Computed values

Task: estimate the RPBE ΔSCF on r²SCAN+rVV10 geometries result for a surface Ir atom (bonded to 9 Ir, and to O of the adsorbate; 0.1 Å above the adsorbate-free surface's top heavy atom) beside intact adsorbed tBuOH on adsorbate-free Ir (111) facet (coverage 0.98 per nm²) (remark: its lab check passed, but had no case like this).
Answer: core-level Ir 4f7/2 binding energy (from the Fermi level, calibrated to one measured line) 60.59 eV and core-level Ir 4f7/2 binding-energy shift (relative to the substrate's own line) -0.21 eV